## Sr₈Al₇ (space group P2₁3, #198), (100) surface
r2SCAN meta-GGA results
E_surf: 0.6 J/m^2

## NdBi2TiNbO9 (space group P21), (11-3) surface
r2SCAN meta-GGA results
E_surf: 1.0 J/m^2